crystal  space group  system  functional  remark  result
Pd2Si  P-62m  Mo on Si's site, the lowest of the inequivalent sites, rich limits set by the pure elements or spontaneous vacancies, ignoring other compounds  RPBE on r2SCAN geometries  not checked against measurements  dissolution energy of Mo from bulk Mo (Pd-rich) 1.29 eV; dissolution energy of Mo from bulk Mo (Si-rich) 3.27 eV
Ta4N5  I4/m  interstitial Fe  PBEsol on r2SCAN geometries  not checked against measurements  solution energy of Fe relative to bulk Fe 1.96 eV
trigonal W₂C (tungsten carbide)  No. 162  Os(W), element-rich limits at μi = μi(pure element) or where a vacancy formation energy reaches zero, other compounds neglected  PBEsol on r2SCAN geometries  not checked against measurements  dissolution energy of Os from bulk Os (W-rich) 1.17 eV; dissolution energy of Os from bulk Os (C-rich) 1.06 eV
interstitial W atom in borosilicate glass with a B:Si ratio of 4:15  -  charge q = +2, EF − E_VBM = Eg/2, mean of the per-cell minimum-energy sites  r2SCAN+rVV10 on r2SCAN geometries  not checked against measurements; the glass is a bond-switching model  solution energy relative to bulk W 7.33 eV; solution energy relative to an isolated W atom -1.03 eV
tetragonal MoSi₂ (molybdenum silicide)  No. 139  Be(Si), element-rich limits at μi = μi(pure element) or where a vacancy formation energy reaches zero, other compounds neglected  RPBE on r2SCAN geometries  not checked against measurements; may not be converged with the cell's size  dissolution energy of Be from bulk Be (Mo-rich) -0.28 eV; dissolution energy of Be from bulk Be (Si-rich) 0.41 eV
Ni3Al  Pm-3m  S trapped at a vacancy of Ni, S next to 8 Ni and 4 Al, including the vacancy's formation, S taken from S2 gas, removed Ni referred to the pure element  r²SCAN  not checked against measurements; run without spin, though r2SCAN would give the crystal moments  solution energy E_sol excluding zero-point energy -0.27 eV; ZPE-corrected solution energy -0.26 eV
cubic intermetallic AuAl₂  No. 225  Ge(Al)  RPBE on r2SCAN geometries  not checked against measurements  solution energy of Ge relative to bulk Ge and bulk Al 0.94 eV
SnO₂ with an amorphous structure  -  one Kr atom, min.-energy site, 1 cell, d(center–nearest atom) = 1.86 Å in pristine glass, min. contact d(Kr···O) = 2.63 Å  r2SCAN on r2SCAN+rVV10 geometries  not checked against measurements; a learned potential made the glass  solution energy (relative to the free gas, negative if bound) 3.49 eV
an extra Sb atom in amorphous AlN  -  charge -1, Fermi level at mid-gap, mean over cells' lowest sites  r²SCAN  not checked against measurements; a learned potential made the glass  solution energy relative to bulk Sb 3.95 eV; solution energy relative to an isolated Sb atom 1.41 eV
cubic TaC (tantalum carbide)  No. 225  Bi(Ta), element-rich limits at μi = μi(pure element) or where a vacancy formation energy reaches zero, other compounds neglected  RPBE on r2SCAN geometries  not checked against measurements  dissolution energy of Bi from bulk Bi (Ta-rich) 6.76 eV; dissolution energy of Bi from bulk Bi (C-rich) 6.34 eV
cubic NiSi₂ (nickel silicide)  No. 225  Moᵢ  optB86b-vdW on r2SCAN geometries  not checked against measurements  solution energy of Mo relative to bulk Mo 0.10 eV
Ni interstitial in a-As₂Se₃  -  charge q = +2, EF − E_VBM = Eg/2, mean of the per-cell minimum-energy sites  r2SCAN+rVV10 on r2SCAN geometries  not checked against measurements; a learned potential made the glass; the guest binds to a flaw of the glass in some cells  solution energy relative to bulk Ni 0.74 eV; solution energy relative to an isolated Ni atom -4.11 eV
hexagonal TaN (tantalum nitride)  No. 187  Brᵢ, lowest-energy site, kick-out configuration with Br on the N site, Br coordinated by 6 N and 6 Ta, host N displaced from lattice sites, Br referenced to Br₂ gas  r2SCAN+rVV10 on rescaled r2SCAN geometries  not checked against measurements; the small cell strains the interstitial, raising its energy  solution energy E_sol excluding zero-point energy 11.69 eV; ZPE-corrected solution energy (ZPE from r2SCAN) 11.74 eV
cubic Cu  No. 225  K(Cu)  r²SCAN  not checked against measurements  solution energy of K relative to bulk K 4.21 eV
cubic WN (tungsten nitride)  No. 221  Caᵢ  optB86b-vdW on r2SCAN geometries  not checked against measurements  solution energy of Ca relative to bulk Ca 0.30 eV
cubic W  No. 223  Feᵢ  RPBE on r2SCAN geometries  not checked against measurements  solution energy of Fe relative to bulk Fe 4.62 eV
Ir interstitial in a-Y₂Si₂O₇  -  charge q = +1, EF − E_VBM = Eg/2, mean of the per-cell minimum-energy sites  HSE06 on r2SCAN geometries  not checked against measurements; a learned potential made the glass; the glass settled further in some cells  solution energy relative to an isolated Ir atom -3.42 eV
tetragonal TiAlN₂ (titanium aluminum nitride)  No. 141  Sᵢ, energetically preferred kick-out site, S on the N site with the N atom pushed off-lattice, S coordinated by 3 Al, 3 Ti and 2 N, H₂S as S source, H₂ as by-product  r²SCAN  not checked against measurements; the small cell strains the interstitial, raising its energy  solution energy E_sol excluding zero-point energy 6.43 eV; ZPE-corrected solution energy 6.37 eV
cubic CoSi (cobalt silicide)  No. 198  Bᵢ, lowest-energy site, B coordinated by 3 Si and 4 Co, referenced to α-rhombohedral B  RPBE on rescaled r2SCAN geometries  not checked against measurements  solution energy E_sol excluding zero-point energy 2.64 eV
hexagonal Os  No. 194  one carbon atom captured by a single vacancy, C coordinated by 5 Os, vacancy formation energy included, C from CH₄ releasing H₂  RPBE on rescaled r2SCAN geometries  not checked against measurements  solution energy E_sol excluding zero-point energy 5.80 eV; ZPE-corrected solution energy (ZPE from r2SCAN) 5.26 eV
orthorhombic Mo₂C (molybdenum carbide)  No. 60  Zn(Mo)  optB86b-vdW on r2SCAN geometries  not checked against measurements  solution energy of Zn relative to bulk Zn and bulk Mo 1.67 eV
Ni interstitial in a-Y₂Si₂O₇  -  charge q = +1, EF − E_VBM = Eg/2, mean of the per-cell minimum-energy sites  HSE06 on r2SCAN geometries  not checked against measurements; a learned potential made the glass  solution energy relative to an isolated Ni atom -2.82 eV
orthorhombic ZrSi₂ (zirconium silicide)  No. 63  Mo(Zr), element-rich limits at μi = μi(pure element) or where a vacancy formation energy reaches zero, other compounds neglected  r²SCAN  not checked against measurements  dissolution energy of Mo from bulk Mo (Zr-rich) 1.93 eV; dissolution energy of Mo from bulk Mo (Si-rich) 0.35 eV
hexagonal Hf  No. 194  Na(Hf)  RPBE on r2SCAN geometries  not checked against measurements  solution energy of Na relative to bulk Na 1.85 eV
tetragonal WSi₂ (tungsten silicide)  No. 139  one C atom captured by the Si monovacancy, C neighbouring 1 Si and 4 W, vacancy creation included, C dissolved from diamond, Si removed to its elemental phase  RPBE on rescaled r2SCAN geometries  not checked against measurements; vacancy energies converge slowly with the cell's size in this crystal  solution energy E_sol excluding zero-point energy 3.53 eV
tetragonal Ta  No. 136  one boron atom captured by a single vacancy, ground-state Ta vacancy site, 10 Ta around B, vacancy formation counted, B delivered from B₂H₆ with H₂ by-product  PBEsol on rescaled r2SCAN geometries  not checked against measurements  solution energy E_sol excluding zero-point energy 0.92 eV; ZPE-corrected solution energy (ZPE from r2SCAN) 0.53 eV
GeS₂ with an amorphous structure  -  one N2 molecule, min.-energy site, 1 cell, d(center–nearest atom) = 3.79 Å in pristine glass, min. contact d(N···S) = 3.41 Å  r2SCAN on r2SCAN+rVV10 geometries  not checked against measurements; a learned potential made the glass  solution energy (relative to the free gas, negative if bound) -0.07 eV
hexagonal Ru  No. 194  Os(Ru)  r²SCAN  not checked against measurements  solution energy of Os relative to bulk Os -0.03 eV
hexagonal Ti₅Si₃ (titanium silicide)  No. 193  Zr(Ti), lowest-energy inequivalent site  PBEsol on r2SCAN geometries  not checked against measurements  solution energy of Zr relative to bulk Zr and bulk Ti -0.11 eV
Zr interstitial in a-TaC  -  initially placed in the largest voids and relaxed, averaged over sites  RPBE on r2SCAN geometries  not checked against measurements; a learned potential made the glass; an estimate, as the glass settled further at some sites; the glass settled further at some sites  solution energy relative to bulk Zr -1.70 eV
cubic CoSi₂ (cobalt silicide)  No. 225  Pd(Si)  PBEsol on r2SCAN geometries  not checked against measurements  solution energy of Pd relative to bulk Pd and bulk Si 1.41 eV
one Ag interstitial in phosphorus-doped silica glass with one P per eight Si  -  charge q = +2, EF − E_VBM = Eg/2, mean of the per-cell minimum-energy sites  DD-PBE0 on r2SCAN geometries  not checked against measurements; the glass is a bond-switching model; this method may prefer other sites  solution energy relative to an isolated Ag atom 2.10 eV